- orthorhombic Ti3B4 [Immm]: r2SCAN incompressibility 233 GPa